DFT results

transition-state theory on rev-vdW-DF2//r2SCAN+rVV10 run on amorphous InGaZnO4 with 6.9 OH per nm², reaction OH* + aniline → NHPh* + H2O, 1.16 nm² cell, gas at 10 Pa (remark: not checked against measurements; one patch of a glass that a learned potential made; other bonds change too; the slab has a lower form) finished: −kB d ln k_des/d(1/T) of the gaseous product at 250 °C = 0.82 eV, log10 of the desorption rate constant of the gaseous product in s⁻¹ at 250 °C = 9.3
r²SCAN run on SiC in P6_3mc, In on Si's site at the single Shockley stacking fault (4,2) on (0001), 6H polytype, Zhdanov symbol read towards the Si-terminated face, charge state q = -1 (remark: not checked against measurements) finished: dopant segregation energy at the site closest to the fault plane, taken from the side of the polar fault with the lower dopant energy, negative values meaning segregation is favored = 0.020 eV, dopant segregation energy at the most favorable site near the fault, taken from the side of the polar fault with the lower dopant energy, negative values meaning segregation is favored = -0.044 eV
DD-PBE0 on HSE06 geometries run on α-Al2O3 in R-3c, interstitial Cu, charge 0, spin 1/2, about C1 symmetry, nucleus: O with 4 Al at 1.80 to 2.21 Å and 1 Cu at 2.22 Å, 2.21 Å from the atom with the most spin (remark: this charge is never the stable one) finished: isotropic part of the ¹⁷O hyperfine tensor = -181 MHz, ¹⁷O anisotropic HFCC A_aniso (A∥ = A_iso + 2A_aniso) = -15.8 MHz, ¹⁷O CQ = 2.38 MHz, Voronoi atomic spin population ρ = 0.109 electrons
DD-RSH-CAM run on diamond cubic Si in Fd-3m, vanadium at an interstitial site (remark: a lower state may be missing; this method missed its lab check on levels) finished: ZPL energy for hole capture by the +1 charge state = 0.55 eV, lattice relaxation energy for hole capture by the +1 charge state = 0.06 eV, PL peak position for radiative hole capture by the +1 charge state = 0.49 eV, spectral width of the emission at T = 300 K (h⁺ capture, initial q = +1) = 0.13 eV
r2SCAN + SOC + Boltzmann transport with a constant mean free path run on CaPtP in Pmc21, r2SCAN structure, axes a < c < b (remark: not checked against measurements; its Fermi surface is small, so slight doping could change this greatly; it has a gap, or nearly one, in some functional, so may be no metal) finished: [ρ(B) − ρ(0)]/ρ(0) (orbital, B ⊥ J, mean of three axes, Bλ = 100 T nm) = 1.5 %, [ρ(B) − ρ(0)]/ρ(0) (orbital, B ⊥ J, mean of three axes, Bλ = 1000 T nm) = 100 %, three-axis-averaged longitudinal orbital magnetoresistance at Bλ = 100 T·nm = 0.039 %, three-axis-averaged longitudinal orbital magnetoresistance at Bλ = 1000 T·nm = 0.56 %
rev-vdW-DF2 on r2SCAN+rVV10 geometries run on methyl-terminated OSG (SiCOH) with Me/Si ≈ 0.33 (Si30C10O55H30 cell), one CO2 molecule (remark: not checked against measurements; the glass is a bond-switching model) finished: solution energy E_sol at the lowest-energy site (gas-phase reference, negative = bound, median over 5 simulation cells) = -0.35 eV
r²SCAN run on bixbyite In2O3, defect pair of F at an interstitial site and a substitutional F impurity at the O site, net charge 0 e (remark: such values missed their lab check, which had only other elements) finished: In 3d EB(defective) − EB(pristine) in the initial-state picture for an atom 1.8 Å from the defect centre = 0.04 eV, In 3d EB(defective) − EB(pristine) in the initial-state picture for an atom 2.3 Å from the defect centre = 0.04 eV, In 3d EB(defective) − EB(pristine) in the initial-state picture for an atom 2.7 Å from the defect centre = 0.24 eV, In 3d EB(defective) − EB(pristine) in the initial-state picture for an atom 3.0 Å from the defect centre = 0.16 eV, In 3d EB(defective) − EB(pristine) in the initial-state picture for an atom 3.5 Å from the defect centre = -0.04 eV, In 3d EB(defective) − EB(pristine) in the initial-state picture for an atom 5.3 Å from the defect centre = -0.20 eV
one-shot HSE06 on r2SCAN+rVV10 orbitals and geometries run on unsupported 16-cation-layer (110) slab cleaved from ferroelectric o-ZrO2 (Pca21), polar axis [001], no adsorbates (remark: not checked against measurements; the k-mesh can miss a band edge) finished: bulk-referenced electron affinity (average of the two surfaces) = 1.24 eV
harmonic transition-state theory on r2SCAN+rVV10//rev-vdW-DF2 run on reaction cyclo[CCHCHCHCHCH]* → cyclo[CCCHCHCHCH]* + H* on Si-terminated hexagonal MoSi2(10-11) (remark: the same calculation in rev-vdW-DF2 missed its lab check on barriers) finished: log10 of the forward rate constant in s⁻¹ at 200 °C = 3.8, log10 of the forward rate constant in s⁻¹ at 300 °C = 5.3, log10 of the forward rate constant in s⁻¹ at 400 °C = 6.4, log10 of the site-normalized backward rate constant in s⁻¹ at unit coverages, 300 °C = 0.2
scalar-relativistic CCSD(T) run on isolated Fe⁰–Cs⁰ atom pair, classical trajectories on the repulsive branch of the lowest potential curve found, at the stated c.m. energy (remark: not checked against measurements; less sure, as one determinant describes the pair poorly) finished: momentum transfer cross-section σmt at a collision energy of 100 eV = 4.40 Å², momentum transfer cross-section σmt at a collision energy of 300 eV = 2.78 Å², momentum transfer cross-section σmt at a collision energy of 1000 eV = 1.53 Å², momentum transfer cross-section σmt at a collision energy of 3000 eV = 0.804 Å²
RPBE//rev-vdW-DF2 run on CCCHO on the (10-15) surface of ruthenium (remark: the same calculation in rev-vdW-DF2 missed its lab check) finished: formation energy w.r.t. CH4(g) + H2O(g) + H2(g) = 4.27 eV
r²SCAN run on RuAl in Pm-3m, Al-site vacancy (remark: not checked against measurements; its lowest form is Ru vacancy plus Ru on Al's site; uses lower magnetic states in which it wasn't relaxed) finished: pair binding energy (Ru vacancy and Ru on Al's site, positive = bound) = -0.02 eV
detailed balance with unit sticking on r2SCAN+rVV10//rev-vdW-DF2 run on C2H6 adsorbed on Si-terminated CoSi2(111) (remark: the same calculation in rev-vdW-DF2 missed its lab check on binding energies) finished: log10(kd/s⁻¹) for desorption at 200 °C = 12.0, log10(kd/s⁻¹) for desorption at 300 °C = 12.2, log10(kd/s⁻¹) for desorption at 400 °C = 12.3
optB88-vdW//rev-vdW-DF2 run on H2 on Mo(110) with 8.9 preadsorbed Cl atoms per nm², supercell area of 1.12 nm² (remark: the same calculation in rev-vdW-DF2 missed its lab check on clean surfaces) finished: adsorption energy, with more negative values meaning stronger binding = -0.06 eV
optB88-vdW//rev-vdW-DF2 run on the reaction CHCHO* → HCO* + CH* on Cu(111) (remark: the same calculation in rev-vdW-DF2 missed its lab check) finished: forward barrier Ea,fwd, referenced to the adsorbed reactant = 1.89 eV
r2SCAN+rVV10 run on clean Ge(001)-2×1, reaction BH3(g) → BH2* + H* (dissociative adsorption) at neighbouring atoms of two dimers in one row (bare Ge and bare Ge), 2.56 nm² cell (remark: this method missed its lab check on barriers) finished: activation barrier relative to the adsorbed state = 0.71 eV, saddle-point energy relative to the separated reactants = -0.77 eV, Ea,rev = 0.49 eV